1. Si(100)-(2×1):H with one H on each dimer atom, etch step (*Si)2(*SiH)SiH + HF(g) → (*Si)2SiHF + *SiH2 (HF breaking the Si-Si dimer bond), 1.18 nm² cell: r2SCAN+rVV10 length of the new Si-F bond in the product 1.61 Å, length of the new Si-H bond in the product 1.48 Å
2. silanol-terminated alpha-quartz SiO2 (0001) surface, 9.7 OH nm⁻², all geminal, etch step (*O)2Si(OH)2 + HF(g) + HF(g) → (*O)SiF(OH)2 + *OH + HF(g) (HF breaking the Si-O back bond, with a second HF as the proton's relay), 1.44 nm² cell: r2SCAN+rVV10 length of the new Si-F bond in the product 1.58 Å, length of the new O-H bond in the product 0.96 Å
3. β-phase Si3N4(0001) with mixed surface termination, 6.0 NH2 plus 6.0 NH per nm², etch step (*N)2(*NH)Si(NH2) + COF2(g) → (*N)2(*NH)SiF + NH2(COF)(g) (COF2 replacing NH2), 1.50 nm² cell: r2SCAN+rVV10 length of the new Si-F bond in the product 1.61 Å